{"compound": "4H-SiC", "system": "pair made of H in an interstitial position and a vanadium dopant on a Si site, at a cubic (k) Si lattice site, total spin moment 1 μB in the +1 charge state and 2 μB in the 0 charge state", "method": "DD-r²SCAN", "(1+/0) defect level above the top of the valence band [eV]": 1.33, "(1+/0) defect level below the bottom of the conduction band [eV]": 2.17}
{"compound": "the product complex of the gas-phase abstraction Ir(Me-amd)(CO)2 + OH → Ir(CH3NC(CH3)NCH2)(CO)2 + H2O", "system": "doublet; Me-amd: N,N'-dimethylacetamidinate", "method": "PBE0-D3(BJ)//ωB97X-D3(BJ)", "remark": "not checked against measurements", "H − H(separated reactants) at 298 K [kJ mol⁻¹]": -151.1}
{"compound": "bare Ge(100) p(2×2) surface with tilted dimers", "system": "N atom (in C8H24N4Ta; bonded to 2 C and Ta; N-C 1.44 to 1.46 Å, N-Ta 2.00 Å; one of 3 alike) of reacted Ta(NMe2)5 (split into C8H24N4Ta (on Ge) and C2H6N (on Ge)), areal coverage of 0.78 per square nanometer", "method": "r²SCAN+rVV10", "remark": "other products may be lower", "Δz above the uppermost heavy atom of the adsorbate-free surface [Å]": 2.0}
{"compound": "C", "space_group": "Fd-3m", "system": "Mg on C's site next to Sn on C's site, charge -1, spin 1/2, about C1 symmetry, nucleus: Mg with 9 C at 1.82 to 2.07 Å and 1 Sn at 2.30 Å, part of the defect, 1.82 Å from the atom with the most spin", "method": "r²SCAN on HSE06 geometries", "remark": "the isotropic part lacks core polarization", "isotropic hyperfine constant a(²⁵Mg) [MHz]": 3.09, "anisotropic ²⁵Mg hyperfine coupling constant b (A∥ = a + 2b) [MHz]": -0.32}
{"compound": "InGaZnO4 (amorphous, low density, 5.24 g/cm³)", "system": "hydroxyl's O at interstitial H (charge +1)", "method": "r²SCAN with a full core hole", "remark": "such values missed their lab check; a learned potential made the glass; some sites aren't minima in HSE06; some sites include a lasting rearrangement of the glass", "site-averaged O K-edge NEXAFS centroid for the 5 atoms with a first coordination shell of 1 In and 1 Ga (528–548 eV window, 1 eV broadening, calibrated to the experimental peak position of ZnO) [eV]": 539.49, "site-averaged O K-edge XANES centroid for O coordinated by 1 In + 1 Ga + 1 Zn (3 sites, range 528–548 eV, broadening 1 eV, aligned to the experimental ZnO peak) [eV]": 539.32, "spectral center of mass of the oxygen K-edge XAS within 528–548 eV, after 1 eV broadening and alignment to the measured ZnO peak, mean over the 3 oxygen sites 3-fold coordinated by zinc [eV]": 539.27, "shift in the O K-edge absorption threshold from that of the same atom with no defect, average of 36 sites [eV]": 1.97, "minimum signed shift among 36 sites of the O K-edge NEXAFS onset from that of the same atom in the defect-free cell [eV]": 1.29}
{"compound": "aqueous acid hydrolysis of the Si-H bond of Si(SiH3)2F-H, a cluster model of silicon, with H3O⁺", "system": "explicit solvation by 3 further H2O, 1 mol dm⁻³ etchant, by an associative mechanism", "method": "ωB97M-V/SMD//B3LYP-D4", "remark": "this method missed its lab check; no saddle was found, so a constrained structure stands in for it; probably too high, as the hydronium must stay beside the bond", "G(TS1) − G(separated reactants) for Si–O formation at 25 °C [kJ mol⁻¹]": 73.5}
{"compound": "Cu", "space_group": "Fm-3m", "system": "Co-B pair (Co on Cu's site and interstitial B), 108-site supercell, 1.83 Å apart, sharing 4 host neighbours, B beside 5 Cu", "method": "r2SCAN", "remark": "not checked against measurements; the lone B has another site of nearly the same energy; the functionals find different magnetic states; a lower filling of the d orbitals may be missing", "binding energy of the complex (positive if association is favoured) [eV]": 0.388}
{"compound": "OH-terminated amorphous Ta2O5 (4.7 OH nm⁻²)", "system": "Ta atom (in C8H20N2OTa; bonded to 2 N and O, and to O of the surface) of the adsorbed product of the step O-Ta(NtBu)(NEt2)2* + H2O → O-Ta(NtBu)(NEt2)(OH)* + HNEt2 (earlier: Ta(NtBu)(NEt2)3 binds at O-H and loses NEt2 as HNEt2), areal coverage of 0.79 per square nanometer", "method": "PBEsol ΔSCF on r²SCAN+rVV10 geometries", "remark": "not checked against measurements; one small patch, and a learned potential made the glass; the surface is metastable, as it has a lower form; the product may have lower forms; less sure for a transition metal in a compound", "core-level Ta 4f7/2 binding-energy shift (relative to Ta bonded to 4 N in gaseous Ta(NtBu)(NEt2)3) [eV]": 0.64}